Calculated properties

Compound  Space group  Case  Method  Remark  Result
ZrS2  P21/c  -1.2% biaxial strain in the (001) plane  PBEsol  -  m<sub>h</sub>* (harmonic average over directions) 0.418 m0; strain energy per atom 2.559 meV atom⁻¹; half-trace of the in-plane stress tensor (compression negative) -1.659 GPa
La2S2Te  I4/mmm  at 4 GPa  PBE+D3  -  m<sub>h</sub>* (harmonic average over directions) 0.330 m0
La2YAl3O9  P-3m1  +1.6% uniaxial strain along [11-20]  r2SCAN  -  m<sub>h</sub>* (harmonic average over directions) 0.877 m0; strain energy per atom 3.036 meV atom⁻¹; uniaxial tensile stress (negative in compression) 5.681 GPa
Bi<sub>2</sub>O<sub>6</sub>SnZn  R3, #146  -  PBE  -  m<sub>h</sub>* (harmonic average over directions) 2.181 m0
cubic perovskite lead titanium oxide  -  -  PBEsol+U  -  m<sub>h</sub>* (harmonic average over directions) 0.427 m0
Al<sub>2</sub>Ga<sub>2</sub>InP<sub>5</sub>  R3m, #160  biaxial ε<sub>∥</sub> = +1.5%, (11-20) plane  PBEsol  -  m<sub>h</sub>* (harmonic average over directions) 0.293 m0; strain energy per atom 4.839 meV atom⁻¹; half-trace of the in-plane stress tensor (compression negative) 2.460 GPa
orthorhombic perovskite barium plumbate  -  -  LDA  -  m<sub>h</sub>* (harmonic average over directions) 1.542 m0
MgZnSi2O6  Pmc21  -  LDA  -  m<sub>h</sub>* (harmonic average over directions) 3.687 m0
Li<sub>2</sub>MnO<sub>8</sub>V<sub>3</sub>  R3m, #160  -  PW91  -  m<sub>h</sub>* (harmonic average over directions) 2.438 m0; largest local magnetic moment (spin contribution) 4.263 Bohr magnetons
SiO2  P6222  -1.2% biaxial strain in the (10-10) plane  r2SCAN  doubtful  m<sub>h</sub>* (harmonic average over directions) 2.451 m0
InN<sub>2</sub>Sc  P2/m, #10  -  r2SCAN  -  m<sub>h</sub>* (harmonic average over directions) 0.504 m0
elpasolite cesium sodium yttrium chloride  -  lattice parameters set to Cs<sub>2</sub>NaLaCl<sub>6</sub> values  optB88-vdW  doubtful  m<sub>h</sub>* (harmonic average over directions) 1.971 m0